Simulation summary

amorphous SiO2 with 4.1 OH per nm², reaction O-[C4H12NSi]* + Hf(OtBu)4 → O-Hf(OtBu)3* + [C4H12NSi]OtBu (Hf(OtBu)4 = tetrakis(tert-butoxo)hafnium) at a full inhibitor layer of bis(dimethylamino)dimethylsilane (bound by SiMe2(NMe2)2 + H* → SiC4H12N* + C2H7N; 2.1 per nm²), 1.45 nm² cell by optB88-vdW//r²SCAN+rVV10 (remark: not checked against measurements; one patch of a glass that a learned potential made; the slab has a lower form) => ΔE<sub>TS</sub> (vs. separated reactants) 1.71 eV, final-state energy with products adsorbed, relative to reactants at infinite separation 1.03 eV, ΔE, separated reactants → separated products 0.10 eV